DFT results

1. Sc3HfAl2Rh6 (Immm): PBEsol aggregate compressional wave velocity VP 5.457 km/s, transverse sound velocity vt of the polycrystalline aggregate 2.715 km/s, Debye characteristic temperature from elastic data 365.6 K
2. B3N2P (C222): PBEsol aggregate compressional wave velocity VP 13.46 km/s, transverse sound velocity vt of the polycrystalline aggregate 8.655 km/s, Debye characteristic temperature from elastic data 1435 K
3. cubic AuBa4 (Pm-3m): SevenNet-0 (machine-learned potential) aggregate compressional wave velocity VP 2.588 km/s, transverse sound velocity vt of the polycrystalline aggregate 1.213 km/s, Debye characteristic temperature from elastic data 106.3 K
4. HfTaNbAu (I4/mmm): HSE06 aggregate compressional wave velocity VP 4.132 km/s, transverse sound velocity vt of the polycrystalline aggregate 2.005 km/s, Debye characteristic temperature from elastic data 253.2 K
5. cubic ZnCuScMg (F-43m): PET-MAD-S 1.6 (machine-learned potential) aggregate compressional wave velocity VP 5.048 km/s, transverse sound velocity vt of the polycrystalline aggregate 2.777 km/s, Debye characteristic temperature from elastic data 360.3 K
6. cubic Sc4Se3S (Pm-3m): LDA aggregate compressional wave velocity VP 5.867 km/s, transverse sound velocity vt of the polycrystalline aggregate 3.233 km/s, Debye characteristic temperature from elastic data 405.9 K
7. antiperovskite CuCo3N: PET-OMat-S (machine-learned potential) aggregate compressional wave velocity VP 6.024 km/s, transverse sound velocity vt of the polycrystalline aggregate 3.232 km/s, Debye characteristic temperature from elastic data 493.3 K
8. MgYPdCu (F-43m): SevenNet-l3i5 (machine-learned potential) aggregate compressional wave velocity VP 3.977 km/s, transverse sound velocity vt of the polycrystalline aggregate 1.605 km/s, Debye characteristic temperature from elastic data 203.3 K
9. Ba2IrO6 (Fm-3m): MACE-MPA-0 (machine-learned potential) aggregate compressional wave velocity VP 3.415 km/s, transverse sound velocity vt of the polycrystalline aggregate 1.599 km/s, Debye characteristic temperature from elastic data 211.6 K
10. monoclinic SnZnBa (C2/m): PBEsol aggregate compressional wave velocity VP 3.434 km/s, transverse sound velocity vt of the polycrystalline aggregate 2.102 km/s, Debye characteristic temperature from elastic data 228.4 K
11. triclinic AlInCu2Se3S (P1): HISS aggregate compressional wave velocity VP 4.612 km/s, transverse sound velocity vt of the polycrystalline aggregate 2.415 km/s, Debye characteristic temperature from elastic data 285.9 K
12. Mg2ScZn (F-43m): PET-OMat-S (machine-learned potential) aggregate compressional wave velocity VP 5.351 km/s, transverse sound velocity vt of the polycrystalline aggregate 3.187 km/s, Debye characteristic temperature from elastic data 387.6 K
13. tetragonal Pt8NbTa (P4/m): HSE06 aggregate compressional wave velocity VP 4.495 km/s, transverse sound velocity vt of the polycrystalline aggregate 2.165 km/s, Debye characteristic temperature from elastic data 290.9 K
14. orthorhombic Bi5Sn2Hf4Sb (Fmm2): PBEsol aggregate compressional wave velocity VP 3.477 km/s, transverse sound velocity vt of the polycrystalline aggregate 1.881 km/s, Debye characteristic temperature from elastic data 214.2 K
15. orthorhombic Al3AuSc2 (Pmm2): PBEsol aggregate compressional wave velocity VP 5.719 km/s, transverse sound velocity vt of the polycrystalline aggregate 3.396 km/s, Debye characteristic temperature from elastic data 426.8 K
16. orthorhombic Ga2InRu6Nb3 (Immm): PBEsol aggregate compressional wave velocity VP 6.116 km/s, transverse sound velocity vt of the polycrystalline aggregate 3.263 km/s, Debye characteristic temperature from elastic data 441.9 K
17. monoclinic SnInAg8Au2 (Cm): r2SCAN aggregate compressional wave velocity VP 3.381 km/s, transverse sound velocity vt of the polycrystalline aggregate 1.448 km/s, Debye characteristic temperature from elastic data 184.9 K
18. monoclinic InK4I4Br (Cm): PBEsol aggregate compressional wave velocity VP 2.515 km/s, transverse sound velocity vt of the polycrystalline aggregate 1.343 km/s, Debye characteristic temperature from elastic data 129.6 K
19. tetragonal IrCo3Nb4 (I4/mmm): PBEsol aggregate compressional wave velocity VP 5.549 km/s, transverse sound velocity vt of the polycrystalline aggregate 2.573 km/s, Debye characteristic temperature from elastic data 356.4 K
20. orthorhombic WZrSi (Fmmm): PBEsol aggregate compressional wave velocity VP 5.759 km/s, transverse sound velocity vt of the polycrystalline aggregate 3.271 km/s, Debye characteristic temperature from elastic data 429.2 K
21. monoclinic Sr4Br7Cl (Pm): PBEsol aggregate compressional wave velocity VP 2.877 km/s, transverse sound velocity vt of the polycrystalline aggregate 1.566 km/s, Debye characteristic temperature from elastic data 161.5 K
22. tetragonal Ni8CrV (P4/m): PBEsol aggregate compressional wave velocity VP 6.591 km/s, transverse sound velocity vt of the polycrystalline aggregate 3.484 km/s, Debye characteristic temperature from elastic data 528.7 K
23. Li2RbPSeS3 (Cm): PBEsol aggregate compressional wave velocity VP 4.120 km/s, transverse sound velocity vt of the polycrystalline aggregate 2.257 km/s, Debye characteristic temperature from elastic data 264.9 K
24. orthorhombic AlGaIn2Sb4 (Amm2): PET-OMat-S (machine-learned potential) aggregate compressional wave velocity VP 3.709 km/s, transverse sound velocity vt of the polycrystalline aggregate 2.067 km/s, Debye characteristic temperature from elastic data 213.2 K
25. TiTaWAl (F-43m): HSE06 aggregate compressional wave velocity VP 5.179 km/s, transverse sound velocity vt of the polycrystalline aggregate 2.657 km/s, Debye characteristic temperature from elastic data 349.5 K
26. TaMnRh2 (P4/mmm): PBEsol aggregate compressional wave velocity VP 5.500 km/s, transverse sound velocity vt of the polycrystalline aggregate 3.026 km/s, Debye characteristic temperature from elastic data 417.7 K
27. Zr4C3P (Pm-3m): LDA aggregate compressional wave velocity VP 7.944 km/s, transverse sound velocity vt of the polycrystalline aggregate 4.760 km/s, Debye characteristic temperature from elastic data 653.1 K
28. orthorhombic Al2AsP (C222): PBEsol aggregate compressional wave velocity VP 6.655 km/s, transverse sound velocity vt of the polycrystalline aggregate 3.721 km/s, Debye characteristic temperature from elastic data 442.8 K
29. trigonal TaGeAs (P3_212): PBEsol aggregate compressional wave velocity VP 4.880 km/s, transverse sound velocity vt of the polycrystalline aggregate 2.707 km/s, Debye characteristic temperature from elastic data 355.5 K
30. B3PAsSb (Imm2): PBEsol aggregate compressional wave velocity VP 7.564 km/s, transverse sound velocity vt of the polycrystalline aggregate 4.789 km/s, Debye characteristic temperature from elastic data 647.3 K
31. Mg2LaAg (F-43m): SevenNet-l3i5 (machine-learned potential) aggregate compressional wave velocity VP 3.571 km/s, transverse sound velocity vt of the polycrystalline aggregate 1.677 km/s, Debye characteristic temperature from elastic data 191.7 K
32. monoclinic SnSi3Ge2N8 (Pm): PET-OMAD-S+D3(BJ) (machine-learned potential) aggregate compressional wave velocity VP 7.253 km/s, transverse sound velocity vt of the polycrystalline aggregate 3.946 km/s, Debye characteristic temperature from elastic data 576.7 K